Simulation summary

Calculations on Li4AsI (I4_1/amd) (without spin polarization) with r2SCAN yield a volume of 21 Å³/atom.
With r²SCAN+U, we obtain for rubidium chromium fluoride (Rb2CrF4) (I4/mmm) (remark: the magnetic order is undecided) a magnetic moment of 0.6 μB/atom.
With r²SCAN+rVV10, we obtain for K3La5As6 (R3) a magnetic moment of 0.0 μB/atom.
With r2SCAN, we obtain for cesium magnesium silicide (CsMg2Si2) (I4/mmm) a magnetic moment of 0.0 μB/atom.